First-principles data

According to r²SCAN+rVV10, the band of the O-H stretch of hydrogen-bonded OH bonded to Si (one mode per cell) at the reacting site after the step O-H* + HfCl4 → O-HfCl3* + HCl on (0001) face of beta-Si3N4 carrying 6.0 OH sites and 6.0 NH sites per nm² (A_cell = 1.5 nm²) (remark: such values missed their lab check in r2SCAN+rVV10; the product may have lower forms) has an ω_harm of 3685 cm-1 and an ω_harm (D in place of H) of 2681 cm-1.

According to r²SCAN+rVV10, the band of the bend of SiH bonded to C and two Si (mixed with the C-Si stretch of SiH2 bonded to C and Si; skeletal bend at C bonded to four Si; the highest in wavenumber of 3 such; one mode per cell) at the reacting site after the step Si2H6(g) → Si2H5* + H* (at the two atoms of one dimer (bare Si and bare C)) on clean Si(001)-2×1 (2.4 nm² cell) (remark: the product may have lower forms) has an ω_harm of 826 cm-1.

At the DFT-r2SCAN level, an oxygen–silicon defect pair (O(i)–Si(Hf)) in ordered Hf0.5Zr0.5O2 [Pc] (polar orthorhombic phase, Hf and Zr in alternate (001) planes, charge +2, at a 4-fold site of O, C1 symmetry, local vibrational mode: the 2nd highest of 5) (remark: its lab check passed, but had no case like this) shows a harmonic vibrational wavenumber of 926 cm-1, a harmonic frequency with the defect's ²⁸Si replaced by ³⁰Si of 914 cm-1 and a harmonic LVM frequency with one ¹⁶O located 1.63 Å from the defect Si replaced by ¹⁸O of 908 cm-1.

At the PBEsol at r²SCAN's lattice level, Hf on La's site next to interstitial O in hexagonal La2O3 [P-3m1] (charge -1, C3 but nearly C3v symmetry, local vibrational mode: the 2nd highest of 4, mostly of atoms other than the defect's O) (remark: its lab check passed, but had no case like this; the structure may be metastable in r2SCAN) shows a harmonic vibrational wavenumber of 609 cm-1.